{"formula": "Li2CuBr3", "sg": "P-3m1", "xc": "PBEsol", "unit cell dimension a [Å]": 3.811, "c [Å]": 9.212, "ρ_calc [g/cc]": 4.545, "mean nearest-neighbor separation [Å]": 2.667}
{"formula": "SnMgO2", "sg": "P4mm", "case": "at 4 GPa", "xc": "rev-vdW-DF2", "unit cell dimension a [Å]": 3.854, "c [Å]": 15.86, "ρ_calc [g/cc]": 4.936, "mean nearest-neighbor separation [Å]": 2.071, "average of the 4 shortest interatomic distances from the Mg site [Å]": 1.978}
{"formula": "SnZrNb2S8", "sg": "P3m1", "case": "+0.8% biaxial strain in the (0001) plane", "xc": "PBE+D3(BJ)", "unit cell dimension a [Å]": 3.522, "c [Å]": 22.87, "ρ_calc [g/cc]": 4.408, "mean nearest-neighbor separation [Å]": 2.523, "shortest bond length from Zr to its first coordination sphere [Å]": 2.535, "maximum first-shell bond length around zirconium [Å]": 2.536}
{"formula": "NiAs-type CrTe", "sg": "P6₃/mmc, No. 194", "case": "(0001) biaxial strain, ε = +2%", "xc": "PBE", "remark": "not the ground state", "unit cell dimension a [Å]": 4.230, "c [Å]": 5.854, "ρ_calc [g/cc]": 6.575, "mean nearest-neighbor separation [Å]": 2.847, "shortest bond length from Cr to its first coordination sphere [Å]": 2.847, "maximum first-shell bond length around chromium [Å]": 2.927, "experiment": "unstrained CrTe (hexagonal pyrrhotite structure, P63/mmc): a = 3.989, c = 6.224 Å"}